| Compound | Symmetry | System | Theory | Remark | Isotropic ⁹¹Zr HFCC [MHz] |
|---|---|---|---|---|---|
| monoclinic ZrO2 | P21/c | Cr on Zr's site, charge -2, spin 2, about C1 symmetry, nucleus: Zr with 7 O at 2.05 to 2.32 Å, 3.52 Å from the atom with the most spin | PBEsol on HSE06 geometries | hardly checked against measurements for such a metal; the isotropic part is numerically unsure by about 3 MHz; the isotropic part lacks core polarization | -0.99 |
| HfZrO4 | Pc | La on Zr's site next to Ta on Hf's site, polar orthorhombic phase, Hf and Zr in alternate (001) planes, charge +1, spin 1/2, about C1 symmetry, nucleus: Zr with 7 O at 2.02 to 2.27 Å, 2.12 Å from the atom with the most spin | PBEsol on HSE06 geometries | a lower, rearranged state exists; the isotropic part is numerically unsure by about 3 MHz; the isotropic part lacks core polarization | 11.8 |
| aluminum nitride | - | pair made of S on the N site and Zr on the Al site, charge +1, spin 1/2, about Cs symmetry, nucleus: Zr with 4 N at 2.04 to 2.42 Å and 1 S at 2.44 Å, part of the defect and with the most spin | PBEsol on HSE06 geometries | hardly checked against measurements for such a metal; much of the isotropic part may be the PAW potential's error; the isotropic part is numerically unsure by about 3 MHz; the orbital term is left out, and may be large; the isotropic part lacks core polarization | 58.7 |
| zircon-type ZrSiO4 | - | vacancy on the O sublattice, charge +1, spin 1/2, about Cs symmetry, nucleus: Zr with 7 O at 2.03 to 2.27 Å, 3.78 Å from the atom with the most spin | r²SCAN on HSE06 geometries | this charge is never the stable one; the isotropic part is numerically unsure by about 3 MHz; the isotropic part lacks core polarization; in a test radical the isotropic part was over 25% off the all-electron value | -9.14 |
| monoclinic hafnium dioxide | P21/c, monoclinic | pair made of F on the O site and Zr on the Hf site, charge 0, spin 1/2, on the O site with 3 Hf at a mean 2.08 Å, about C1 symmetry, nucleus: Zr with 6 O at 2.13 to 2.27 Å and 1 F at 2.22 Å, part of the defect and with the most spin | r²SCAN on HSE06 geometries | hardly checked against measurements for such a metal; much of the isotropic part may be the PAW potential's error; the isotropic part is numerically unsure by about 3 MHz; the orbital term is left out, and may be large; the isotropic part lacks core polarization; in a test radical the isotropic part was over 25% off the all-electron value | 98.1 |
| hexagonal lanthanum(III) oxide | - | pair made of Zr on the La site and a H interstitial defect, charge +1, spin 1/2, about C1 symmetry, nucleus: Zr with 5 O at 2.05 to 2.22 Å and 1 H at 2.42 Å, part of the defect, 2.42 Å from the atom with the most spin | HSE06 hybrid DFT | hardly checked against measurements for such a metal; this charge is never the stable one; much of the isotropic part may be the PAW potential's error; the isotropic part is numerically unsure by about 3 MHz; the orbital term is left out, and may be large; the isotropic part lacks core polarization | -189 |